DFT results

We ran HSE06-D3(BJ)//r2SCAN+rVV10 with a ωB97M-V cluster correction on the etch step (*O)SiF3 + COF2(g) → *OCOF + SiF4(g) (COF2 breaking the last Si-O back bond; once the site has reacted with 2 HF) on SiO2 (amorphous, OH surface density 4.1/nm²) (scission of the 1.60 Å bond at the Si with starting bonds Si-F 1.56, 1.57, 1.57 Å and Si-O 1.60 Å, in-plane cell area 1.45 nm²) (remark: not checked against measurements; a better way to the gas may need less; one patch of a glass that a learned potential made; one site of one small amorphous model; the surface is metastable, as it has a lower form) and found that its desorption energy of the gas-phase product is 0.29 eV.
We ran r2SCAN+rVV10 on (1,3-cyclohexadiene)(methylcyclopentadienyl)iridium adsorbed on bare Cu(111) (intact molecule, surface coverage 0.67 nm^-2) and found that its adsorbate net charge from Bader analysis is 0.06 e and its adsorbate-induced work function change is -0.75 eV.
When the reaction MoCl5 → MoCl4* + Cl* at a full inhibitor layer of bis(dimethylamino)dimethylsilane (bound by SiMe2(NMe2)2 + H* → SiC4H12N* + C2H7N; 2.3 per nm²), less one molecule per cell, on m-ZrO2(-111) hydroxylated with 4.5 bridging OH nm⁻² (surface cell area 1.33 nm², p = 10 Pa) is calculated with transition-state theory on HSE06-D3(BJ)//r2SCAN+rVV10 (remark: not checked against measurements; from a constrained structure, not a true saddle; in the adsorbed product the ligand only bridges to the surface; other bonds change too; the product can fall back, so it assumes a further step that takes 1 s; with estimated vibrations), the log10 of the net turnover frequency in s⁻¹ at 250 °C, neglecting competing reactions is -2.1, the log10 of the net turnover frequency in s⁻¹ at 400 °C, neglecting competing reactions is -1.6 and the log10 of the net turnover frequency in s⁻¹ at 550 °C, neglecting competing reactions is -1.3.
We ran HSE06//r2SCAN+rVV10 on the reaction S(surface) + 1/2 O2(g) → O(surface) + 1/2 S2(g) on MoS2 monolayer with O on 2.9 S sites per nm² (1.40 nm² surface cell) (remark: not checked against measurements) and found that its mean energy change of the reaction on going from zero to this coverage is -0.23 eV.